First-principles data

Cs2NaVI6 (P-3m1, no. 164), neutral vacancy on the Cs sublattice, 30 atoms per supercell / optB88-vdW / density of states within about 0.4 eV of the Fermi level: 0.496 states/eV per atom / spin polarisation near the Fermi level: 83.31 % / net spin moment of the cell: 5.009 μB / largest spin moment on one atom: 1.710 μB
TaNbMo5P7 (P3m1, no. 156), Cl at the P position (site 2 of 7), 1 out of 21 / HSE06 / density of states within about 0.4 eV of the Fermi level: 0.357 states/eV per atom
FeAl5 (I4/mcm, no. 140), In at the Al position (2-fold site), 1 out of 40 / HSE06 / density of states within about 0.4 eV of the Fermi level: 0.400 states/eV per atom
CoAu3Al6 (P3m1, no. 156) / r2SCAN+rVV10 / density of states within about 0.4 eV of the Fermi level: 0.219 states/eV per atom
SrMg7Al5 (Cm, no. 8), neutral Al antisite on the Mg site (next to 4 Al, 9 Mg and 1 Sr), 26 atoms per supercell / r2SCAN / density of states within about 0.4 eV of the Fermi level: 0.372 states/eV per atom
Ba4SrSn3O12 (Im-3m) / LDA / density of states within about 0.4 eV of the Fermi level: 0.760 states/eV per atom
CaCo4P2 (P42/mnm, no. 136), Zr at the Ca position, 1 out of 4 / r2SCAN+SOC / density of states within about 0.4 eV of the Fermi level: 0.905 states/eV per atom
Ti2SiMoC4 (P3m1, no. 156), Ga at the Si position (site 1 of 2), 1 out of 6 / r2SCAN+rVV10 / density of states within about 0.4 eV of the Fermi level: 0.368 states/eV per atom
HfTiTe4 (P2/m, no. 10), In at the Hf position, 1 out of 4 / SG4 / density of states within about 0.4 eV of the Fermi level: 0.453 states/eV per atom
Sc3PdCu8 (P3m1), neutral Sc vacancy (next to 12 Cu, 3 Pd and 1 Sc), 36-atom cell / HSE06 / density of states within about 0.4 eV of the Fermi level: 0.457 states/eV per atom
Mg2Pd4In3 (P-3m1, no. 164), Ni at the Pd position (14-fold site), 1 out of 16 / r2SCAN / density of states within about 0.4 eV of the Fermi level: 0.349 states/eV per atom
PtPdSi (Pnma, no. 62), neutral vacancy on the Si sublattice, 24 atoms per supercell / r2SCAN / density of states within about 0.4 eV of the Fermi level: 0.315 states/eV per atom
V3Cr5 (P4/mmm, no. 123) / LDA+U / density of states within about 0.4 eV of the Fermi level: 0.724 states/eV per atom
U2Pt2Sn (P4/mbm) / HSE06 / density of states within about 0.4 eV of the Fermi level: 0.459 states/eV per atom / spin polarisation near the Fermi level: 8.19 % / largest spin moment on one atom: 2.005 μB
CaIn2SnBi2 (Pmc21) / PBEsol / density of states within about 0.4 eV of the Fermi level: 0.428 states/eV per atom
PtAuB2 (F222, no. 22) / HSE12s / density of states within about 0.4 eV of the Fermi level: 0.235 states/eV per atom
Sc3PdGa5 (P-62m, no. 189), Pb at the Ga position (12-fold site), doped with 6.67% lead / r2SCAN+SOC / density of states within about 0.4 eV of the Fermi level: 0.307 states/eV per atom
LaPt4Zn (Cmmm, no. 65) / vdW-DF3-opt2 / density of states within about 0.4 eV of the Fermi level: 0.430 states/eV per atom
Pd5Ni3 (P4/mmm), Ag substituting for Ni (site 1 of 2), 8.33% Ag / PBEsol / density of states within about 0.4 eV of the Fermi level: 1.448 states/eV per atom / spin polarisation near the Fermi level: -48.53 % / net spin moment of the cell: 14.09 μB / largest spin moment on one atom: 0.862 μB
fcc iridium, substitutional Hf, 1 out of 27 / LDA / density of states within about 0.4 eV of the Fermi level: 0.914 states/eV per atom
HfSb2 (Pnnm) / PBEsol / density of states within about 0.4 eV of the Fermi level: 0.304 states/eV per atom
Tl2Fe3S4 (Ibam, no. 72) / HSE06 / density of states within about 0.4 eV of the Fermi level: 0.346 states/eV per atom
Ca2Ir4Ga3Sn (P-4m2, no. 115), neutral Sn antisite on the Ir site (site 2 of 3), 30 atoms per supercell / AM05 / density of states within about 0.4 eV of the Fermi level: 0.442 states/eV per atom
CaAg2 (Imma, no. 74), Hf at the Ca position, 1 out of 8 / r2SCAN+SOC / density of states within about 0.4 eV of the Fermi level: 0.491 states/eV per atom